DFT results

elementary step SiH3Cl* → SiH3* + Cl* on the Ni/Si-terminated NiSi(111) surface precovered by 1.9 Me-amd nm⁻², 1.54 nm² cell, Me-amd: N,N'-dimethylacetamidinate / optB88-vdW//rev-vdW-DF2 (remark: not checked against measurements; an adsorbed state may be short-lived; the layer rearranges into a higher form than its reference, and a lower one may exist; the search may have missed a lower arrangement of the layer) / reaction energy with each species adsorbed separately: -0.81 eV
F at an O vacancy near the interface of SiO2 with Si-strained Si0.5Ge0.5(001), within Si0.5Ge0.5, 0.3 Å from interface no. 1 / TASK (remark: one site in one model; shallow levels aren't counted) / energetically favoured charge state with E_F at the top of the Si0.5Ge0.5 valence band: 1 e / stable defect charge state at E_F = E_C of Si0.5Ge0.5: -1 e